Mo3Si (Pm-3n, #223), H interstitial; PBEsol (remark: not checked against measurements); formation energy relative to that of H's most stable site (extreme Mo-rich limit, where a native defect costs no energy): 0.00 eV; formation energy relative to that of H's most stable site (extreme Si-rich limit, where a native defect costs no energy): 0.00 eV; formation energy relative to that of H's most stable site (chemical potentials midway between their two extremes): 0.00 eV
amorphous GaZnO_x (Ga/Zn = 1/1), Ga atom (with a share of the trapped electrons; neighbours O at 1.85, 1.87 and 1.93 Å; nearest metal Ga at 2.38 Å; 4.27 Å from the defect) at interstitial H (charge -1; as a hydroxyl; nearest metals Ga at 2.2 Å, Ga at 2.4 Å, Zn at 2.4 Å, Zn at 2.6 Å and Zn at 2.7 Å); LAK on r2SCAN geometries (remark: such values missed their lab check; a learned potential made the glass; metals trap two of the electrons, and in HSE06 such forms are almost never as stable as charge +1; includes a lasting rearrangement of the glass); quadrupole coupling C_Q of ⁷¹Ga: -27.1 MHz; field-gradient asymmetry η: 0.24
CH3NCH adsorbate on Al3Ti(110), Al-terminated; RPBE//rev-vdW-DF2 (remark: the same calculation in rev-vdW-DF2 missed its lab check); formation energy (against CH4(g), NH3(g) and H2(g)): 3.20 eV
NiSi2 (Fm-3m, #225), random substitution of silicon by carbon, 18% of Si sites, equivalent to 12.1 per 100 total lattice sites; PBEsol (remark: the lattice partly rebuilt itself on relaxing; a cell changed shape, which a film might not allow; not fully relaxed); shortest distance from C to the nearest C: 2.52 Å; shortest distance from C to the nearest Ni: 1.83 Å; shortest distance from C to the nearest Si: 1.82 Å; shortest distance from Ni to the nearest Ni: 2.40 Å; shortest distance from Ni to the nearest Si: 2.15 Å; shortest distance from Si to the nearest Si: 2.32 Å
α-quartz SiO2(0001) surface with 9.7 geminal OH groups per nm², etch step (*O)2Si(OH)2 + H2O(g) → (*O)Si(OH)3 + *OH (H2O breaking the Si-O back bond, with a neighbouring group of the surface as the proton's relay), 1.44 nm² surface cell; HSE06-D3(BJ)//r2SCAN+rVV10 (remark: r2SCAN+rVV10 missed its lab check on barriers; a higher saddle may lie on the way); activation barrier (from the adsorbed state): 2.09 eV; transition-state energy (relative to the separated reactants): 1.56 eV; reverse barrier: 0.61 eV
bare Mo(110), trimethylgallium adsorbed on a full inhibitor layer of (dimethylamino)trimethylsilane (bound by SiMe3(NMe2) → SiC5H14N* + ½ H2; 2.0 per nm²), less one molecule per cell,, 1.54 nm² cell; optB88-vdW//r2SCAN+rVV10 (remark: not checked against measurements); molecular adsorption energy (negative if bound): -1.68 eV
gaseous RhBr; PBE0-D3(BJ) (remark: spin-orbit coupling is treated only roughly); Rh-Br distance (centre to ligand): 2.385 Å; intrinsic atomic orbital charge on the central Rh: 0.51 e; Bader charge on the central Rh: 0.49 e
clean Cu(111), reaction HfCp(NMe2)3 → Hf(C5H5)(NMe2)2* + NMe2* (HfCp(NMe2)3 = (cyclopentadienyl)tris(dimethylamido)hafnium) at a full inhibitor layer of methanesulfonic acid (bound by MeSO3H → CH3SO3* + ½ H2; 5.4 per nm²), less one molecule per cell,, 10 Pa gas pressure, 1.48 nm² cell; transition-state theory on rev-vdW-DF2//r2SCAN+rVV10 (remark: not checked against measurements; an unconfirmed saddle; the inhibitors move aside, over an unknown barrier; the reference layer relaxed to a lower form; with estimated vibrations); log10 of the rate constant of the reaction from the adsorbed state in s⁻¹ (250 °C): -7.8
rutile (TiO2), substitutional Ru on the Ti site; r2SCAN with HSE06 band edges; zero phonon line (hole capture at charge 0): 1.74 eV; relaxation energy (hole capture at charge 0): 0.82 eV; mean phonon energy (hole capture at charge 0): 73 meV; lower bound on the Huang Rhys factor (hole capture at charge 0): 11.2; classical barrier to nonradiative capture (hole capture at charge 0): 0.26 eV; emission width at 300 K (hole capture at charge 0): 0.61 eV
CuAl2 (I4/mcm, #140), freestanding 1.84-nm-thick (110)-oriented thin film, 17 atomic layers, Al termination on both faces, as-cut d12 = 1.35 Å to the subsurface Al layer, ordered F overlayer on the top face, coverage 4.9 atoms nm⁻², T = 300 K, I ∥ [001], atomic-sphere projection; r2SCAN; share of the ballistic conductance (layer 6 from the top, Al): 2.6 %; share of the ballistic conductance (layer 7 from the top, Cu): 13.6 %; share of the ballistic conductance (layer 8 from the top, Al): 2.5 %; share of the ballistic conductance (layer 9 from the top, Al): 5.4 %; share of the ballistic conductance (layer 10 from the top, Al): 2.7 %; share of the ballistic conductance (layer 11 from the top, Cu): 14.0 %
the aqueous cleavage of the Si-Cl bond of Si(SiH3)3-Cl (a cluster model of silicon after a halogen's etch) by acid hydrolysis with H3O⁺, 3 further explicit waters, etchant at 1 mol/L, associative path; r2SCAN-D4/SMD//B3LYP-D4 (remark: this method missed its lab check; the change with temperature is unreliable; probably too high, as the hydronium must stay beside the bond); log10 of the Eyring rate per bond in s⁻¹ (80 °C, 1 mol/L of etchant): 0.0; log10 of the Eyring rate per bond in s⁻¹ (160 °C, 1 mol/L of etchant): 0.4
Pca2₁ ZrO2 with 6.25% Ga on cation sites, compensated by vacancies on 1.56% of O sites, biaxially strained (+3%) (001) film, one Zr30Ga2O63 special quasi-random supercell, monodomain state, direction 1 the long axis and direction 3 the polar axis, with P measured from fluorite; r2SCAN+rVV10 (remark: not checked against measurements; the polar phase is strongly distorted); elastic constant C11: 168 GPa; elastic constant C22: 326 GPa; elastic constant C33: 333 GPa; elastic constant C23: 108 GPa; elastic constant C13: 60 GPa; elastic constant C12: 34 GPa
ZnO(0001) (wurtzite, hydroxylated, 5.6 bridging OH/nm²), surface Zn atom (bonded to 4 O, and to O of the adsorbate; 1.1 Å below the adsorbate-free surface's top heavy atom) beside intact adsorbed MoO2Cl2, θ = 0.92 nm⁻²; r2SCAN on r2SCAN+rVV10 geometries (remark: the slab has an unscreened polarization field; partly dissociated, with a bond stretched by over 18%; a bond of the surface opens); Bader charge of Zn (ground state): 1.34 e; Bader charge of Zn (with the core hole, counting its charge): 1.93 e
zinc-blende GaAs (F-43m), W on Ga's site; DD-RSH-CAM; distance from the W atom to its nearest neighbour, As (charge +1): 2.44 Å; displacement of the W atom from the lattice site (charge +1): 0.09 Å; distance from the W atom to its nearest neighbour, As (charge 0): 2.46 Å; displacement of the W atom from the lattice site (charge 0): 0.07 Å; distance from the W atom to its nearest neighbour, As (charge -1): 2.40 Å; displacement of the W atom from the lattice site (charge -1): 0.01 Å
the reaction TaNCl* → TaCl* + N* on N-terminated ε-TaN(10-11); rev-vdW-DF2 (remark: this method puts whole depositions too far uphill); reaction energy (each species adsorbed separately): 0.95 eV
YRh5 (P6/mmm), r2SCAN structure; r2SCAN with spin–orbit coupling + Boltzmann transport with a constant mean free path (remark: the same calculation in r2SCAN missed its lab check); apparent carrier density from the size of the mean Hall coefficient at 295 K: 7.86 ×10²² cm⁻³; Hall mobility at 295 K per nm of mean free path: 0.999 cm²/(V s)
dissociative ionization of gaseous CH2BrI into CHBrI + H⁺ + 2 e⁻ by electron impact; CCSD(T)//ωB97X-D3(BJ); thermochemical threshold energy at 0 K: 17.70 eV
Ir (Fm-3m, #225), B interstitial; PBEsol + defect scattering theory (remark: spin-orbit coupling would change it); residual resistivity in the dilute limit: 1.80 μΩ cm per at.%
neutral Br atom interacting with a neutral Kr atom in vacuum, lowest state found, referenced to the free atoms; scalar-relativistic Hartree-Fock (remark: not checked against measurements); interaction energy (0.7 Å apart): 641.1 eV; interaction energy (0.8 Å apart): 393.7 eV; interaction energy (0.9 Å apart): 256.9 eV; interaction energy (1 Å apart): 173.6 eV; interaction energy (1.1 Å apart): 118.6 eV; interaction energy (1.2 Å apart): 81.39 eV
Gd-doped monoclinic Hf0.5Zr0.5O2 (P21/c) with Gd on 12.5% of cation sites and charge-compensating vacancies on 3.12% of O sites, epitaxially strained to the (001) plane of the polar phase at 0% biaxial strain, in its own lowest-energy orientation, single Hf14Zr14Gd4O62 SQS; r2SCAN+rVV10 (remark: not checked against measurements); shortest edge of the pseudocubic cell: 5.087 Å; middle edge of the pseudocubic cell: 5.267 Å; longest edge of the pseudocubic cell: 5.315 Å
gaseous GeF2(NH2)2, name: diaminodifluorogermane; binary-encounter-Bethe (BEB) theory on Hartree-Fock orbitals with an ωB97M-V threshold (remark: not checked against measurements); total electron-impact ionization cross section at 100 eV: 8.94 Å²; total electron-impact ionization cross section at 200 eV: 7.72 Å²; total electron-impact ionization cross section at 500 eV: 4.85 Å²; total electron-impact ionization cross section at 1000 eV: 3.02 Å²
HfZrO4 (Pc), Si on Hf's site next to a vacancy of O, polar orthorhombic phase, Hf and Zr in alternate (001) planes, charge +2, on the O site with 2 Hf at 2.04 to 2.14 Å and 1 Zr at 2.17 Å; r2SCAN (remark: such values missed their lab check, which had only other elements); initial-state Zr 3d binding-energy shift from the perfect crystal (one atom 2.8 Å from the defect's centre): 0.50 eV; initial-state Zr 3d binding-energy shift from the perfect crystal (one atom 3.7 Å from the defect's centre): 0.66 eV
first transition state in the aqueous cleavage of the Si-Si bond of Si(OH)F-Si on an edge of a ten-atom cage cut from silicon and capped with H, as on a (100) face (a cluster model of silicon) by HF2⁻, 3 further explicit waters, etchant at 1 mol/L, associative path; at this point: Si-F forms; ωB97M-V/SMD//B3LYP-D4; Si-Si Wiberg bond order (bond to the leaving group): 0.91; intrinsic atomic orbital charge on the central Si: 1.18 e; intrinsic atomic orbital charge on the leaving Si: -0.01 e; Si-F Wiberg bond order (forming bond): 0.14
SiCl3I* dissociation into SiCl2I* and Cl* on the Si-terminated C49-TiSi2(021) surface (a < c < b); RPBE//rev-vdW-DF2; energy of the transition state relative to the gas-phase reactant: 1.12 eV
surface reaction CH3N(C)CH2CNCH(ads) + O(ads) → CH3N(C)CH2CNC(ads) + OH(ads) on Ni(111); optB88-vdW//rev-vdW-DF2 (remark: the same calculation in rev-vdW-DF2 missed its lab check); activation barrier from the separately adsorbed reactants: 1.32 eV
amorphous InGaO_x (In/Ga = 3/1), O atom (bonded to 2 In and 1 Ga at 1.90 to 2.09 Å), defect-free, melt-quenched sample 2; r2SCAN with semicore states (remark: such values missed their lab check; a learned potential made the glass); quadrupole coupling C_Q of ¹⁷O: 5.41 MHz
gas-phase reaction CuCp(thf) → CuCp + THF, thf: tetrahydrofuran; PBE0-D3(BJ); Cu-O distance to the leaving ligand in the reactant: 1.944 Å; total Wiberg-Mayer bond order to the leaving ligand: 0.24; relaxed force constant of the bond that breaks: 129 N/m; Bader charge on the leaving ligand in the reactant: 0.07 e; electronic dissociation energy to unrelaxed fragments: 130 kJ/mol
ZrO2 (Pca2₁) doped with C at 3.12% of the cation sublattice, fully relaxed, one Zr31CO64 SQS, uniform shift-across (SA) switching path through Pbcm, O passing through the cation planes; r2SCAN+rVV10; volume per cation site (at the transition state): 33.37 Å³; computed band gap (at the transition state): 3.8 eV
the reaction Ru(acac)2(CO)* → Ru(acac)2* + CO* on Ru(0001), acac: acetylacetonate; harmonic transition-state theory on optB88-vdW//rev-vdW-DF2 (remark: the same calculation in rev-vdW-DF2 missed its lab check on barriers); log10 of the forward rate constant in s⁻¹ (200 °C): 9.1; log10 of the forward rate constant in s⁻¹ (300 °C): 9.9; log10 of the forward rate constant in s⁻¹ (400 °C): 10.4; log10 of the backward rate constant in s⁻¹ (300 °C, per site at unit coverages): 9.8
gas-phase dissociative electron attachment e⁻ + FeCpH(CO) → FeH(CO) + Cp⁻; PBE0-D3(BJ)//ωB97X-D3(BJ) (remark: not checked against measurements); thermochemical threshold energy at 0 K: 1.24 eV
3C-SiC (F-43m), Ag on C's site, charge +3; r2SCAN; distance from Ag to Si (the 4 nearest Si): 2.31 Å; stretching force constant between Ag and Si (the 4 nearest Si): 10.3 eV/Å²
aqueous equilibrium [Sr(H2O)9]²⁺ + C2H4O7P2⁴⁻ ⇌ [Sr(C2H4O7P2)(H2O)5]²⁻ + 4 H2O, ligand, in any protonation state: 1-hydroxyethane-1,1-diphosphonate; r2SCAN-D4/SMD//B3LYP-D4 with 12 explicit outer waters (remark: the same calculation in ωB97M-V/SMD missed its lab check; the method's mean absolute error on like measurements is 1.9 log units); log10 of the binding constant at 25 °C: 10.2